the aqueous cleavage of the Si-N bond of Si(NH2)3-NHSi(CH3)3 (a cluster model of SiCN) by water (helped by H3PO4), 3 further explicit waters, etchant at 1 mol/L, associative path / ωB97M-V/C-PCM//B3LYP-D4 (remark: this method missed its lab check; probably overstates the barrier, as another protonated group would leave first; another of the molecules may react from a side branch more easily; rough, as its top isn't a saddle; ωB97M-V's Si-N barriers are far below those from measured etch rates) / effective activation Gibbs energy at 25 °C (maximum rise above the lowest preceding minimum, reactants and off-path minima included) 28.3 kJ/mol / log10 of the reaction rate per bond in 1/s from the Eyring equation at 25 °C with 1 M etchant 7.8